RPBE//rev-vdW-DF2 run on surface reaction CH3C(CH3)OH_ads → CH3C(CH3)O_ads + H_ads on single-crystal Pt(111) finished: reaction barrier measured from the adsorbed reactant = 0.93 eV
RPBE//rev-vdW-DF2 run on the reaction Ru(Me-amd)2(CO)2* → Ru(Me-amd)(CO)2* + Me-amd* on Ru(0001) precovered with 10.1 H per nm², 1.59 nm² cell, Me-amd: N,N'-dimethylacetamidinate (remark: the search may have missed a lower arrangement of the layer; the reactant is unbound in this method, so this means little) finished: reaction barrier measured from the adsorbed reactant = 0.13 eV
optB88-vdW//rev-vdW-DF2 run on CH2CCHNH2* dissociating to CH2CCHNH* + H* on Al/Cu-terminated θ-CuAl2(101) (remark: the same calculation in rev-vdW-DF2 missed its lab check) finished: reaction barrier measured from the adsorbed reactant = 0.84 eV, ETS relative to the gas-phase reactant = -1.35 eV
r2SCAN+rVV10//rev-vdW-DF2 run on dissociation of adsorbed Ni(CH2CHCH2)2 into adsorbed Ni(CH2CHCH2)(CH2CCH2) and adsorbed H on the Si-terminated (111) surface of NiSi2 precovered with 7.8 H per nm², periodic surface cell of 1.15 square nanometres (remark: the same calculation in rev-vdW-DF2 missed its lab check on clean surfaces' barriers; the layer rearranges into a higher form than its reference, and a lower one may exist; the barrier may be too low, as DFT didn't follow the whole path) finished: reaction barrier measured from the adsorbed reactant = 1.52 eV, ETS relative to the gas-phase reactant = -0.03 eV, ΔETS relative to the clean surface (gas-phase reference for both) = 1.64 eV
optB88-vdW//rev-vdW-DF2 run on Mo(N(CH3)2)4* -> Mo(CH3NCH2)(N(CH3)2)3* + H* on Mo(321) with 6.6×10¹⁴ CO cm⁻² preadsorbed, periodic surface cell of 1.67 square nanometres (remark: the same calculation in rev-vdW-DF2 missed its lab check on clean surfaces' barriers; the layer rearranges into a higher form than its reference, and a lower one may exist) finished: reaction barrier measured from the adsorbed reactant = 0.66 eV
optB88-vdW//rev-vdW-DF2 run on the reaction Cu(CH3CH(CH2)CH3)* → Cu* + CH3CH(CH2)CH3* on Al/Cu-terminated η2-CuAl(001) (axes b < c < a) (remark: the same calculation in rev-vdW-DF2 missed its lab check) finished: reaction barrier measured from the adsorbed reactant = 0.62 eV
r2SCAN+rVV10//rev-vdW-DF2 run on splitting of surface-bound SiH2I2 into adsorbed SiH2I and one iodine adatom on the silicon-terminated (110) face of Mo3Si precovered with 7.4 bromine atoms per square nanometer, periodic surface cell of 1.35 square nanometres (remark: the same calculation in rev-vdW-DF2 missed its lab check on clean surfaces' barriers; the layer rearranges into a higher form than its reference, and a lower one may exist) finished: reaction barrier measured from the adsorbed reactant = 1.83 eV, reverse activation barrier from the separately adsorbed products = 0.84 eV
RPBE//rev-vdW-DF2 run on reaction Al(N(CH3)2)(dmap)* → Al(dmap)* + N(CH3)2* on Al-terminated Ni2Al3(10-11), dmap: 1-dimethylamino-2-propoxide finished: reaction barrier measured from the adsorbed reactant = 0.92 eV
r2SCAN+rVV10//rev-vdW-DF2 run on the reaction Al(CH3)3I* → Al(CH3)3* + I* on Al-terminated D023-ZrAl3(110) (remark: the same calculation in rev-vdW-DF2 missed its lab check; an adsorbate has partly split; only an estimate, as no saddle converged) finished: reaction barrier measured from the adsorbed reactant = 0.15 eV
rev-vdW-DF2 run on the reaction SiH3Cl* → SiH2Cl* + H* on Si-terminated C54-TiSi2(111) precovered with 1.7 C6H6 per nm², 1.82 nm² cell (remark: this method missed its lab check on clean surfaces' barriers; a pose with a barely broken bond is lower; an adsorbed state may be short-lived) finished: reaction barrier measured from the adsorbed reactant = 0.03 eV
rev-vdW-DF2 run on decomposition of surface-bound Al(CH2CHCH2)(CH3) to surface-bound Al(CH3) and CH2CHCH2 on aluminum-terminated NiAl(100) (remark: this method missed its lab check) finished: reaction barrier measured from the adsorbed reactant = 0.05 eV
RPBE//rev-vdW-DF2 run on CH2C* → CH2* + C* on Al/Ru-terminated RuAl(110) finished: reaction barrier measured from the adsorbed reactant = 1.79 eV
RPBE//rev-vdW-DF2 run on reaction Si3H8* → SiH3SiH2* + SiH3* on Si-terminated tetragonal MoSi2(112) precovered with 3.6 (Cp) per nm², periodic surface cell of 1.65 square nanometres (remark: the barrier may be too high, as the path starts above the reactants' lowest state; the layer rearranges into a higher form than its reference, and a lower one may exist; the search may have missed a lower arrangement of the layer; the reactant is unbound in this method, so this means little) finished: reaction barrier measured from the adsorbed reactant = 2.56 eV
RPBE//rev-vdW-DF2 run on SiH3Cl* → SiH3* + Cl* on NiSi(111), Ni/Si termination, 1.9 OCH(CH3)CH2NMe2 per nm² precoverage, 1.54 nm² cell, dmap: 1-dimethylamino-2-propoxide (remark: the layer has a lower arrangement that the search missed; the barrier may be too low, as DFT didn't follow the whole path; the reactant is unbound in this method, so this means little) finished: reaction barrier measured from the adsorbed reactant = 0.23 eV
RPBE//rev-vdW-DF2 run on reaction RhCl(CO)2* → RhCl(CO)* + CO* on Si-terminated MnP-type RhSi(011) (axes b < a < c) precovered with 7.6 I per nm², periodic surface cell of 1.58 square nanometres (remark: the layer rearranges into a higher form than its reference, and a lower one may exist) finished: reaction barrier measured from the adsorbed reactant = 2.45 eV, ETS relative to the gas-phase reactant = 2.13 eV
rev-vdW-DF2 run on the reaction CHC(CF3)(O)O* → CF3C(O)O* + CH* on Ir(100) (remark: this method missed its lab check) finished: reaction barrier measured from the adsorbed reactant = 0.57 eV
rev-vdW-DF2 run on ligand detachment from adsorbed Rh(cyclo[C(CHCH3)CHCHCHCH])(cod) to form Rh(cod)* and cyclo[C(CHCH3)CHCHCHCH]* on Rh(211), cod: 1,5-cyclooctadiene (remark: this method missed its lab check; a bond is so stretched that an adsorbate may be little more than its pieces; an adsorbate's ring lies on the surface, and has nearly left its metal) finished: reaction barrier measured from the adsorbed reactant = 0.28 eV
r2SCAN+rVV10//rev-vdW-DF2 run on the reaction SiH2Cl2* → SiH2Cl* + Cl* on Si-terminated NbSi2(10-12) precovered with 7.8 CH3O per nm², 1.53 nm² cell (remark: the same calculation in rev-vdW-DF2 missed its lab check on clean surfaces' barriers; the surface itself rearranges; an adsorbed state may be short-lived; it may split as it lands; the layer rearranges into a higher form than its reference, and a lower one may exist; only an estimate, as no saddle converged; further bonds break past the saddle) finished: reaction barrier measured from the adsorbed reactant = 1.65 eV
RPBE//rev-vdW-DF2 run on elementary step cyclo[CH(SiH2)CHCHCHCH]* → C5H5* + SiH2* on HfSi(210) (Si termination, cell axes b < c < a) finished: reaction barrier measured from the adsorbed reactant = 0.02 eV
r2SCAN+rVV10//rev-vdW-DF2 run on CH3CCCHCCHCH* → CHCHCCHC* + CH3C* on Co/Si-terminated CoSi2(110) (remark: the same calculation in rev-vdW-DF2 missed its lab check) finished: reaction barrier measured from the adsorbed reactant = 1.11 eV
optB88-vdW//rev-vdW-DF2 run on the reaction Si2Cl6* → SiCl2SiCl3* + Cl* on Ni-terminated δ-Ni2Si(100) (axes b < a < c) precovered with 3.8 Cl per nm², 1.05 nm² cell (remark: the same calculation in rev-vdW-DF2 missed its lab check on clean surfaces' barriers; the layer rearranges into a higher form than its reference, and a lower one may exist; DFT didn't follow the whole path) finished: reaction barrier measured from the adsorbed reactant = 0.61 eV